First-principles data

Compound  Space group  System  Method  Remark  Result
Cd2Sn2Sb3P  C2  electrons in the conduction band  HSE06 + SOC  -  maximum power factor divided by relaxation time at room temperature with a Seebeck coefficient magnitude of at least 100 μV/K 0.65 ×10¹⁰ W/(m K² s); maximum power factor divided by relaxation time at 600 K with a Seebeck coefficient magnitude of at least 100 μV/K 1.9 ×10¹⁰ W/(m K² s)
Cu2MgSnSe4  I-42m  electrons in the conduction band  r2SCAN + SOC  The undoped crystal's own electrons and holes change the coefficient by 10 μV/K or more up to 10¹⁸ per cm³ at 600 K and up to 10¹⁹ at 900 K, and the second set's often at heavier doping and lower temperature too. Those values hang on the gap, and on giving electrons and holes the same relaxation time. r2SCAN usually makes a gap too narrow. HSE06 gives these bands a gap of 0.91 eV  peak thermoelectric power factor per relaxation time at room temperature 2.5 ×10¹⁰ W/(m K² s); peak thermoelectric power factor per relaxation time at 600 K 9.1 ×10¹⁰ W/(m K² s); peak thermoelectric power factor per relaxation time at 900 K 18 ×10¹⁰ W/(m K² s)